InTaSe4 (space group Cmmm) | MACE-MPA-0 (machine-learned potential) | formation energy -0.46 eV/atom
CdSc2S4 (space group Ama2) | LDA | electron effective mass 1.13 m_e